DFT results

1. Au1 Ba1 in Pnma: GGA-PBE D<sub>calc</sub> 8.12 g/cm^3, energy relative to competing phases -48 meV per atom, cohesive energy per atom 3.21 eV per atom, density of states at the Fermi energy 0.65 per eV per atom
2. K1 O4 Sr1 Ta1 in I4mm: HSE calculated bandgap energy 3.52 eV
3. ZrN (B1) at N richness 0.5: GGA-PBE average electronic work function (EWF) 2.50 eV, spread of the work function Φ 503 meV
4. Al1 Ca1 N3 Si1 in Cc: r²SCAN D<sub>calc</sub> 3.25 g/cm^3, energy relative to competing phases -27 meV per atom, cohesive energy per atom 5.65 eV per atom; vs experiment: Al1 Ca1 N3 Si1 (Cmc21): density = 3.26 g/cm³ (Eu2+-activated phosphor)